First-principles data

Within r2SCAN, vacancy-assisted vanadium migration in tetragonal Ti₂CN (space group No. 141) (ordered compound, not a random alloy, X_Ti–V_Ti pair (X = migrating atom)) (remark: not checked against measurements) is found to have a solute–vacancy binding energy (positive = attractive) of 0.15 eV.
Within harmonic transition-state theory on rev-vdW-DF2, HCHO* → HCO* + H* on Al/Cu-terminated θ-CuAl₂(101) (remark: this method missed its lab check on barriers) is found to have a decadic logarithm of the forward rate coefficient in s⁻¹ at 200 °C of 3.5, a decadic logarithm of the forward rate coefficient in s⁻¹ at 300 °C of 5.2, a decadic logarithm of the forward rate coefficient in s⁻¹ at 400 °C of 6.4 and a log10 of the reactive uptake coefficient per gas-surface collision at T = 300 °C of 0.0.
An open-type step running in the [11-2] direction on the (111) facet with titanium termination of cubic TiN (space group No. 225) (not reconstructed, height of one monolayer) was studied in RPBE on rescaled PBEsol geometries (remark: not checked against measurements; the unreconstructed terrace may be unstable against steps; fitted to a few narrow terraces), where its step interaction parameter A (E_int/L = A/w² for step length L and terrace width w) equals 698 meV Å.
the gas-phase reaction Mo((CH3)3CN)2(N(CH3)2)2 + SiH3OH → Mo((CH3)3CNH)((CH3)3CN)(N(CH3)2)2(OSiH3) (second reactant: a molecular model of a lone silanol, in its smallest model; surface modeled: silica) was studied in r2SCAN-D4//ωB97X-D3(BJ) (remark: not checked against measurements), where its enthalpy of activation at 298 K (singlet pathway, from separated reactants) equals 1.7 kJ/mol.
Within optB86b-vdW on r2SCAN geometries, an In atom occupying a Ti lattice site in hexagonal TiB₂ (space group No. 191) (chemical-potential range limited by precipitation of the pure elements or by vacancies forming spontaneously, without other compounds as competing phases) (remark: not checked against measurements; may not be converged with the cell's size) is found to have an In impurity formation energy in the Ti-rich limit, referenced to bulk In of 6.90 eV and an In impurity formation energy in the B-rich limit, referenced to bulk In of 3.61 eV.
Within HSE06 on r2SCAN geometries, vacancy-assisted Ni migration in cubic NbC (space group No. 225) (on the C sublattice, in a pair with one C vacancy) (remark: not checked against measurements; a hybrid on so coarse a k-mesh is unreliable in a metal; activation energies built on it missed their lab check) is found to have an activation energy for migration in three dimensions of 2.56 eV.
Within r2SCAN+rVV10, an isolated H atom on the clean (101) surface of anatase-phase TiO₂ (remark: this method missed its lab check on barriers) is found to have a lowest-barrier direction's hop activation energy of 0.774 eV and a hopping diffusion barrier along the second easiest direction of 1.335 eV.
Within r2SCAN+rVV10, a shorted capacitor of tetragonal (P42/nmc) Hf0.5Zr0.5O2 (100) between O-ended RuO2(100) electrodes (8 cation planes thick, ordered alloy, clamped to the polar phase's lattice, pseudocubic indices, fourfold axis in the plane along the polar phase's long axis, rutile RuO2 strained to fit the film, abrupt single-domain model, at the wider of its two interfaces) (remark: not checked against measurements; an electrode reconstructed; the film reconstructed here) is found to have an interface distance d from the film's terminal cations to the electrode's first atomic layer of 1.66 Å, an electrode rumpling (first atomic layer) of 0.45 Å, an electrode Bader charge (half nearest the interface) of -1.32 e/nm², a ⟨q_Bader⟩ of the film's outermost O atoms of -1.13 e and a signed distance from the film's outermost cation plane to its outermost oxygen atom (outward positive) of 1.12 Å.
The complex formed by P at a substitutional site and Sn at a substitutional site in Ge-I (at the measured lattice, charge +1, C3v symmetry, local vibrational mode: the highest of 2, 2-fold degenerate) was studied in HSE06, where its harmonic vibrational frequency (64-site supercell, single k-point) equals 352 cm⁻¹.
Within r2SCAN+rVV10//rev-vdW-DF2, the reaction SiH3N(CH3)2* → N(CH3)2* + SiH3* on Si-terminated tetragonal WSi2(112) precovered with 6.4 Br per nm² (1.24 nm² cell) (remark: the same calculation in rev-vdW-DF2 missed its lab check on clean surfaces' barriers; the surface itself rearranges; the layer has a lower arrangement that the search missed) is found to have an activation barrier relative to the adsorbed reactant of 1.77 eV.
Within harmonic transition-state theory on rev-vdW-DF2, the reaction Pt(CH3)3(Cp)* → Pt(cyclo[CCHCHCHCH])(CH3)3* + H* on Si-terminated PtSi(011) (axes b < a < c) precovered with 3.8 CH3 per nm² (slab cell with a surface area of 1.58 nm²) (remark: this method missed its lab check on clean surfaces' barriers; may be too fast, as any rise to the separated fragments isn't counted) is found to have a decadic logarithm of the forward rate coefficient in s⁻¹ at 200 °C of 4.2, a decadic logarithm of the forward rate coefficient in s⁻¹ at 300 °C of 5.9, a decadic logarithm of the forward rate coefficient in s⁻¹ at 400 °C of 7.2 and a base-10 logarithm of the reaction probability per incident gas molecule at 300 °C, if not blocked by the layer of -0.6.
the Cu monomer at an A step (square microfacet) on Ti(0001) was studied in PBEsol (remark: the same calculation in r2SCAN+rVV10 missed its lab check on barriers), where its Ed on the upper terrace (hop mechanism) equals 0.055 eV, its step-descent barrier by hopping, from the upper step edge equals 0.784 eV, its Ehrlich–Schwoebel barrier for hopping (step-descent saddle energy minus terrace saddle energy) equals 0.835 eV, its activation energy for step descent via the exchange mechanism, starting at the upper edge equals 0.294 eV and its ΔEES for the exchange mechanism, ETS(descent) − ETS(terrace) equals 0.346 eV.